- YSc6InN8 (Cmmm), (001) plane strained biaxially by +4.5%: GGA-PBE a 6.784 angstrom, length of lattice vector b 9.636 angstrom, c-axis length 6.370 angstrom, D_calc 4.669 g/cm3, mean distance to the closest neighbouring atom 2.314 angstrom, shortest center-to-vertex distance in the Sc coordination polyhedron 2.277 angstrom
- K5RbS6 (Amm2), -4.5% biaxial strain in the (100) plane, other dimensions held: GGA-PBE lowest zone-centre optic mode frequency (negative when imaginary) 74.99 cm^-1, average high-frequency dielectric constant 3.178
- SnGeC14 (Imm2): PET-MAD-S 1.6 (machine-learned potential) bulk modulus 280 GPa
- Bi2ScSbSe2Te4, sheet, +3% equibiaxial in-plane strain: GGA-PBE (remark: doubtful) ionization potential (IP) 5.6 eV